TiHg3O2F6 [No. 166] by HSE06+D3 → calculated minimum direct energy gap 2.71 eV, calculated band gap in the presence of spin-orbit coupling 2.60 eV, crystal density 7.64 g/cc, energy relative to competing phases 13 meV atom⁻¹
KGe3P3 [No. 26] by HSE06 hybrid DFT → calculated minimum direct energy gap 2.16 eV, calculated band gap in the presence of spin-orbit coupling 1.85 eV
Cu2CN2 [No. 139] by r2SCAN meta-GGA → calculated minimum direct energy gap 1.30 eV
Ag2Se [Pnma] by HSE06 hybrid DFT → calculated minimum direct energy gap 0.33 eV, calculated band gap in the presence of spin-orbit coupling 0.18 eV [lab value: Ag2Se (P212121): band gap = 0.08 eV (293 K); Ag2Se (orthorhombic, P212121): band gap = 0.15 eV]
Na2UGeO6 [P42/m] by HSE06 hybrid DFT → calculated minimum direct energy gap 4.48 eV, calculated band gap in the presence of spin-orbit coupling 4.19 eV
SnZnSbP [No. 9] by HSE06 hybrid DFT → calculated minimum direct energy gap 0.92 eV, calculated band gap in the presence of spin-orbit coupling 0.85 eV
TiO5S [No. 62] by HSE06 hybrid DFT → calculated minimum direct energy gap 3.71 eV
Be2Ge2SbP3 [C2] by HSE06 hybrid DFT → calculated minimum direct energy gap 1.42 eV, calculated band gap in the presence of spin-orbit coupling 1.00 eV
RuBa3O6 [No. 14] by HSE06 hybrid DFT → calculated minimum direct energy gap 1.36 eV
Mg8ZnN6 [C2/m] by HSE06 hybrid DFT → calculated minimum direct energy gap 2.38 eV
ZnBe2S3 [Cmc21] by HSE06 hybrid DFT → calculated minimum direct energy gap 4.90 eV
LiMgAsO4 [Pnma] by HSE06 hybrid DFT → calculated minimum direct energy gap 5.85 eV, calculated band gap in the presence of spin-orbit coupling 5.85 eV, crystal density 3.73 g/cc, energy relative to competing phases 7 meV atom⁻¹